According to HSE06, a Cd-on-Mg substitution (Cd_Mg) (next to 9 Mg and 3 Zr) in Mg3Zr2 [R-3m] (8.33% Cd-doped) has a DOS within ~0.4 eV of E_F of 0.525 states/eV per atom. At the PBEsol level, Co5RuNi6Cu3 [P31m] shows a magnetic moment per atom of 0.68 μB per atom. According to HISS+SOC, the (110) VRuRhZn surface [F-43m] (8.4 Å thick layer) (remark: doubtful: it includes the strain energy of another functional's geometry) has a specific surface energy of 2.87 J m⁻². At the PBEsol level, Zn substituting for Pd (site 2 of 2) in Ca2Pd [P31m] (1 in 9) shows an energy of substitution of 1.05 eV.